Cu2AgSbO4 (C2/c) by r²SCAN+rVV10 => ρ 6.29 g/cm3, energy relative to competing phases 151 meV atom⁻¹, cohesive energy per atom 4.05 eV atom⁻¹, DOS at the Fermi level 0.06 per eV per atom
manganese cobalt silicide Mn2Co3Si (Cmmm), (010) facet by r2SCAN => work function Φ 4.72 eV